First-principles data

Hf₂PdO (hafnium palladium oxide) [Cmcm, orthorhombic] / SevenNet-l3i5 (machine-learned potential) / atomic volume: 15.6 Å³ per atom
InScMgSiO₆ [R3, rhombohedral] / HSE06 hybrid DFT / computed E_gap: 5.12 eV
Li₈ZrSnO₈ (lithium zirconium tin oxide) [Amm2, orthorhombic] / GW (G₀W₀@HSE06) / computed E_gap: 6.30 eV
ordered Nb₀.₃₇₅Ta₀.₆₂₅ [P4/mmm, tetragonal], on the lattice of V3Ta5 / DFT-LDA / DOS near E_F (about ±0.2 eV): 1.288 states/eV per atom
CsPb2F5 [I4/mmm] / vdW-DF3-opt2 / bulk modulus B: 32 GPa
CaSrBa₂Li₄P₄ [C2/m, monoclinic], +1.5% uniaxial strain along [100], other dimensions held / r2SCAN meta-GGA (remark: doubtful) / electron effective mass m*: 0.53 mₑ
AuIr₂Lu₂YMg₃ [Amm2, orthorhombic] / DFT (PBEsol) / DOS near E_F (about ±0.2 eV): 0.585 states/eV per atom
Ti3C2 [P-3m1] / DFT (PBEsol) / bulk modulus B: 167 GPa
Fe-Pt compound Fe₄Pt [I4/m, tetragonal] / PET-OMat-S (machine-learned potential) / formation enthalpy: -0.08 eV/atom
Mg₂ZrPbO₆ (magnesium zirconium lead oxide) [R3, rhombohedral], +1% biaxial strain in the (0001) plane / SCAN / electron effective mass m*: 0.58 mₑ
InB₃N₂As₂ [Cm, monoclinic], at 3 GPa / PET-MAD-S 1.6 (machine-learned potential) / atomic volume: 13.4 Å³ per atom
MgSc₂HfN₄ (magnesium scandium hafnium nitride) [P2/m, monoclinic] / DFT (PBEsol) (remark: doubtful: two programs disagree under PBEsol) / extinction coefficient at 589 nm: 1.002
Hf₄AuCdC₂ (hafnium gold cadmium carbide) [P6̄m2, hexagonal], on the lattice of Hf4AuZnC2 / WC / DOS near E_F (about ±0.2 eV): 0.522 states/eV per atom
BaCu₂O₃ (barium copper oxide) [Cmmm, orthorhombic], -0.5% biaxial strain in the (001) plane / DFT (PBEsol) / computed E_gap: 0.00 eV
BaZrPd₂Sb₂ (barium zirconium palladium antimonide) [P3̄m1, trigonal] / r2SCAN meta-GGA / formation enthalpy: -0.98 eV/atom
ordered In₀.₅Ga₀.₅Te [P3m1, trigonal] / MACE-MPA-0+D3(BJ) (machine-learned potential) / elastic modulus C44: 11.01 GPa / ν (Hill average): 0.238
SmRh₃B (samarium rhodium boride) [Pm3̄m, cubic] / SevenNet-l3i5 (machine-learned potential) / bulk modulus B: 175 GPa
CdHgSTe [R3m, rhombohedral] / DFT (PBEsol) / atomic volume: 29.7 Å³ per atom
La-Rh-Ag compound La₄RhAg₃ [Pmm2, orthorhombic], -2.25% biaxial strain in the (100) plane / HSE06 hybrid DFT / computed E_gap: 0.00 eV
C₅H₄N₂O₃S₂ [P1̄, triclinic], at 2 GPa / DFT-LDA / computed lowest direct bandgap: 2.270 eV
6H-zinc sulfide / HSE06 hybrid DFT / lattice constant a: 3.833 Å / c-axis lattice parameter: 18.80 Å / calculated density: 4.061 g cm⁻³ / mean NN distance: 2.347 Å / d_min(S–first shell): 2.347 Å / distance from sulfur to the furthest atom in its first coordination sphere: 2.352 Å [expt.: a = 3.82, c = 18.71 Å (6H), density 4.099 g/cm³ (6H)]
SrCaW₂O₈ (strontium calcium tungsten oxide) [I4̄, tetragonal] / PET-MAD-S 1.6 (machine-learned potential) / frequency of the lowest Γ-point optical mode (negative values denote imaginary frequencies): 79.66 cm-1
ordered Ge₀.₈₇₅Si₀.₁₂₅ [Cm, monoclinic], +0.75% uniaxial strain along [100] / DFT-LDA / ΔE vs. the undeformed cell: 0.516 meV/atom / longitudinal stress in uniaxial tension (+) or compression (−): 1.048 GPa
Fe₂CoAlC (iron cobalt aluminum carbide) [P4/mmm, tetragonal] / HSE06 hybrid DFT / computed E_gap: 0.00 eV
Be₂Si₂PAs₃ [C2, monoclinic] / DD-r²SCANH / computed lowest direct bandgap: 1.743 eV / median optical transition energy: 5.401 eV
PdBaPO₆ [P312, trigonal] / HSE06 hybrid DFT / atomic volume: 13.4 Å³ per atom
YSc2Te3 [P-3m1] / SCAN+rVV10 / computed E_gap: 0.00 eV
Ti-Au-Al compound Ti₂AuAl [I4/mmm, tetragonal] / LAK / DOS near E_F (about ±0.2 eV): 1.213 states/eV per atom / Fermi velocity averaged over the Fermi surface: 3.049 10⁵ m/s
Mg-Mn-Co compound MgMnCo₂ [R3̄m, rhombohedral] / r2SCAN meta-GGA (remark: doubtful) / formation enthalpy: 0.11 eV/atom
Sr2Sc2O5 [P4/mmm], -3% uniaxial strain along [100] / HSE06 hybrid DFT / computed E_gap: 3.58 eV
Os-Fe-Ga-Sn compound Os₂Fe₄GaSn [Amm2, orthorhombic] / MACE-MPA-0 (machine-learned potential) / formation enthalpy: 0.16 eV/atom
Ag-Cu-Al compound AgCu₂Al₃ [P3̄m1, trigonal] / DFT (PBEsol) / atomic volume: 14.1 Å³ per atom